crystal  symmetry  measured  method  result
Zr3ScAg4Ga4  C2/m  -  r2SCAN meta-GGA  DOS within ~0.4 eV of EF 0.631 states/eV per atom; frequency of the highest optical mode at Γ in the computed cell 235.4 1/cm; ΔE_mix vs. P63/mmc ScAgGa and P63/mmc ZrAgGa -1.684 meV/atom
Hf3NbS8  P-3m1  -  HSE06 hybrid DFT  DOS within ~0.4 eV of EF 0.298 states/eV per atom
Cu2FeGeSe4  I-42m  -  AM05+SOC  DOS within ~0.4 eV of EF 0.412 states/eV per atom; maximum local spin moment 3.123 μ_B; maximum absolute m_orb over all atomic sites 0.075 μ_B
PtMn  P4/mmm  ordered moment 4.3 μB (for Mn, atomically ordered)  WC  DOS within ~0.4 eV of EF 0.496 states/eV per atom; maximum local spin moment 3.629 μ_B